Calculated properties

crystal  space group  case  method  remark  result
tetragonal BaCaAsF  #129  -  DFT-LDA  -  frequency of the lowest Γ-point optical mode (negative values denote imaginary frequencies) 47.52 1/cm
tetragonal TiZrTa₂Si₂  #107  -  r2SCAN meta-GGA  -  V/N 17 Å³/atom
tetragonal Pt₂AgCu₃  #123  -  r2SCAN meta-GGA  -  calculated electronic band gap 0.0 eV
BiSc2AlN4  Pmmm  -  HSE06 hybrid DFT  -  Hill-averaged shear modulus GH 113.0 GPa; isotropic Young's modulus in the Voigt–Reuss–Hill (VRH) scheme 283.8 GPa; ν (Hill average) 0.256; longitudinal sound velocity vl (polycrystalline) 7.206 km s⁻¹; transverse sound velocity vt of the polycrystalline aggregate 4.128 km s⁻¹; Debye temperature from elastic constants 597.1 K
YCr2SiP  I4mm  -  DFT-LDA  not the ground state  net magnetization 0.4 μ_B/atom
TiPdCu2  Pmmn  -  HSE06 hybrid DFT  -  density of states within about 0.2 eV of the Fermi energy 0.449 states/eV per atom
ZrTiAs  I4/mmm  at 10 GPa  DFT-LDA  -  density of states within about 0.2 eV of the Fermi energy 0.525 states/eV per atom
tetragonal Li₂HfZn₃  #123  -  HSE06 hybrid DFT  -  V/N 16 Å³/atom
In2Al3P2Sb3  R3m  -  DFT (PBEsol)  -  second-order elastic constant C44 25.05 GPa; ν (Hill average) 0.290; calculated Vickers hardness (empirical relation) 4.187 GPa; longitudinal sound velocity vl (polycrystalline) 4.590 km s⁻¹; transverse sound velocity vt of the polycrystalline aggregate 2.495 km s⁻¹; Debye temperature from elastic constants 274.6 K
BaPdZn2  R-3m  -  optB88-vdW  -  bulk modulus B 57 GPa
BaZnOS  P63mc  -  PBEsol+U+D4  -  frequency of the lowest Γ-point optical mode (negative values denote imaginary frequencies) 52.46 1/cm; average ε∞ 5.069; mean long-wavelength refractive index 2.252; double refraction (ne − no) -0.223
rhombohedral Y₂PtAl₃  #166  -  DFT (PBEsol)  -  V/N 19 Å³/atom
trigonal ordered In₀.₂₅Ga₀.₇₅P  #156  -  PET-MAD-S 1.6 (machine-learned potential)  -  formation enthalpy -0.4 eV atom⁻¹
atokite (Pd₃Sn)  -  ε_biax = +3% in the (110) plane  DFT-LDA  -  energy difference ΔE with respect to the unstrained lattice 24.34 meV/atom; average in-plane normal stress (+ tensile, − compressive) 8.490 GPa
zinc-blende GaAs  F-43m  +4.5% uniaxial strain along [001]  r2SCAN meta-GGA  -  energy difference ΔE with respect to the unstrained lattice 12.64 meV/atom; axial stress under uniaxial loading (tensile positive) 4.136 GPa
monoclinic Sc₆As₂PS₃  #12  -  DFT-LDA  -  density of states within about 0.4 eV of the Fermi energy 0.407 states/eV per atom